Crystal; Symmetry; Case; Method; Remark; Result
H interstitial near the interfaces of a Hf0.5Zr0.5O2/SiO2/Si(001) gate stack; -; 4.8 Å into the amorphous Hf0.5Zr0.5O2 from interface 2, the first interface of SiO2 with Hf0.5Zr0.5O2, bonded to 1 O at charge +1, bonded to 1 Hf + 2 Zr at charge -1; HSE06; "one site in one model; one charge is only metastable; the H stays a proton, with its electrons on the stack's own atoms; this method missed its lab check; includes rebonding"; mass-weighted displacement ΔQ between the charge states (0/-1) 7.3 amu^½ Å
InGaZnO4; P2/m; N on O's site, with its cations ordered, on the O site with 2 Ga + 2 Zn neighbours at a mean 1.99 Å, net spin 2 μB at charge +1 and 1 μB at charge 0, in a metastable form at charge 0; HSE06; one charge is never the lowest (negative U); "mass-weighted displacement ΔQ between the charge states (+1/0) 2.12 amu^½ Å; largest displacement of an atom between the charge states (+1/0) 0.12 Å"